1. monoclinic CuRhF5 (No. 15): r2SCAN+rVV10 volume 12 Å^3/atom
2. hexagonal Y5MgIn3 (No. 193): DFT (r2SCAN) bulk modulus K 57 GPa
3. hexagonal LaAu3Al (No. 194): DFT (r2SCAN) La 5d contribution to N(EF) in states per eV per La atom 1.59, La 4f contribution to N(EF) in states per eV per La atom 0.14, Au 5d contribution to N(EF) in states per eV per Au atom 0.12, Al 3p contribution to N(EF) in states per eV per Al atom 0.71
4. cubic Ti3In (No. 221): DFT (r2SCAN) average Ti Bader charge 0.58 e, average In Bader charge -1.74 e
5. tetragonal ordered LaPd2As0.5P1.5 (No. 115): DFT (r2SCAN) average La Bader charge 1.65 e, average Pd Bader charge -0.35 e, average As Bader charge -0.25 e, average P Bader charge -0.55 e
6. trigonal TbGaTeO6 (No. 149): DFT (r2SCAN) volume 12 Å^3/atom
7. monoclinic Ca2ZnGe2 (No. 12): DFT (r2SCAN) Ca 3d contribution to N(EF) in states per eV per Ca atom 0.14, Zn 3d contribution to N(EF) in states per eV per Zn atom 0.004, Ge 4s contribution to N(EF) in states per eV per Ge atom 0.018, Ge 4p contribution to N(EF) in states per eV per Ge atom 0.086
8. cubic HfPdZnAl (No. 216): DFT (r2SCAN) Hf 5d PDOS per atom integrated over occupied states 3.4, Hf 5d-band center vs. EF (occupied states) -3.12 eV, Pd 4d PDOS per atom integrated over occupied states 9.2, Pd 4d-band center vs. EF (occupied states) -4.33 eV, Zn 3d PDOS per atom integrated over occupied states 9.9, Zn 3d-band center vs. EF (occupied states) -8.23 eV